Calculated properties

| Formula | Theory | ΔEf referenced to the same atom in the Si crystal [eV] | Reaction energy of the hop [eV] | Diffusion barrier [eV] |
|---|---|---|---|---|
| Ge migration along the O-Si⁴⁺-O path at the Si(110)/SiO2 interface (model D, around site 12, Si-O-Si angles 128° and 127°) | hybrid DFT (HSE06) | 3.88 | 0.950 | 2.86 |